Calculated properties

FeV2Si2 in P4/mbm was studied in PET-OMat-S (machine-learned potential) (remark: doubtful: it relaxed to a cell whose proportions differ from the given one's by over 8%; without LO-TO splitting), where its maximum zone-center phonon frequency (no LO-TO splitting) equals 482 cm-1.
Nb5W2 in R-3m was studied in PBEsol, where its volume equals 16.9 Å^3/atom.
Within SevenNet-0 (machine-learned potential), rhombohedral LaRu₁₂B₆ in R3̄m, no. 166 is found to have a bulk modulus B of 201 GPa.
Within MACE-MPA-0 (machine-learned potential), CaMg2CrSe4 in Fmmm (remark: not the ground state) is found to have a bulk modulus B of 60 GPa.
rhombohedral GdAlH₆ in R3̄m, no. 166 was studied in r2SCAN, where its minimum optical phonon frequency ω_min at the Γ point (imaginary modes negative) equals -170.9 cm-1.
Within r2SCAN, MgIrLi2 in I4/mmm is found to have a ΔH_f of -0.09 eV atom⁻¹.
rhombohedral LuBiC₃N₆ in R3, no. 146 was studied in HSE06, where its computed direct band gap equals 4.026 eV and its median of the optical transition energies equals 7.059 eV.
orthorhombic Hf₃GeO₈ in Cmmm, no. 65 was studied in HSE06, where its computed electronic band gap equals 2.80 eV.